Simulation summary

## CsCl-type RuSi
PBEsol results
compression modulus: 270 GPa

## Ga₂GeMgN₄ in Pmm2
PET-MAD-S 1.6 (machine-learned potential) results
compression modulus: 162 GPa

## O₆TeW in P4/mmm
MACE-MPA-0 (machine-learned potential) results
compression modulus: 167 GPa

## germanium in Pm3̄m, at 10 GPa
GFN1-xTB (tight binding) results
compression modulus: 143 GPa
experiment: Ge (phase not stated) at ambient pressure: bulk modulus 76.5 GPa (single crystal, 77.2 K, from single-crystal elastic constants)

## Cd2AsI in P3m1
PBEsol+D3(BJ) results
compression modulus: 31 GPa

## ZrTi6PtSi8 in Pm
PET-OMat-S (machine-learned potential) results
compression modulus: 138 GPa

## WV3C4 in P-3m1
PET-MAD-S 1.6 (machine-learned potential) results
compression modulus: 257 GPa

## ordered TiGa₀.₂₅Al₀.₇₅ in Pmmm
MACE-MPA-0 (machine-learned potential) results
compression modulus: 124 GPa

## Hg₅MgS₆ in P3m1
PET-OMat-S (machine-learned potential) results
compression modulus: 50 GPa

## beta-strontium bromide
MACE-MPA-0 (machine-learned potential) results
compression modulus: 28 GPa

## Cd2Hg2S3Te in P3m1
Stillinger-Weber (force field) results
compression modulus: 58 GPa

## Mn2NiGaAl4 in Pmmm
PET-OMat-S (machine-learned potential) results
compression modulus: 116 GPa

## AgAuIn₂Pd₂ in P6̄m2
PET-OMat-S (machine-learned potential) results
compression modulus: 102 GPa

## GaHgRe₂ in P4/mmm
PET-OMat-S (machine-learned potential) results
compression modulus: 42 GPa

## NaPb₃ in Pm3̄m
PBEsol results
compression modulus: 39 GPa

## Ge₅Pb₃Sn₂ in I4̄m2
PET-OMat-S (machine-learned potential) results
compression modulus: 40 GPa

## FeO₂Sr in P4/mmm
CHGNet 0.3.0 (machine-learned potential) results
compression modulus: 78 GPa

## fluorite-type cobalt disilicide in Fm3̄m
PET-MAD-S 1.6 (machine-learned potential) results
compression modulus: 165 GPa
experiment: CoSi2 (Fm-3m): bulk modulus 158 GPa (298 K, 660 A film on Si(100), from fitted C11 and C12, Brillouin scattering)

## nickel selenide in Fm3̄m, at 3 GPa
PBEsol results
compression modulus: 147 GPa

## ordered YSc₁.₅In₀.₅N₃ in Cm
SevenNet-0 (machine-learned potential) results
compression modulus: 175 GPa

## AlAs₃BIn₂Sb in Cm
MACE-MPA-0 (machine-learned potential) results
compression modulus: 54 GPa

## ZnGeN2 in R3m, on the lattice of ZnSiN2
PBEsol results
compression modulus: 249 GPa

## cubic BTO in Pm3̄m
rigid-ion Morse (force field) results
compression modulus: 163 GPa
experiment: bulk modulus 200 GPa (cubic perovskite)

## ordered Ta₀.₅Nb₀.₅Ru in P4/mmm
PBEsol results
compression modulus: 266 GPa